At the r2SCAN level, Ce3Rh7Sb4 (cerium rhodium antimonide) in C2/m shows a density of 9.83 g/cm³, an energy above competing phases of 19 meV/atom, a cohesive energy of 5.13 eV/atom and a states at Fermi level of 0.80 per eV per atom.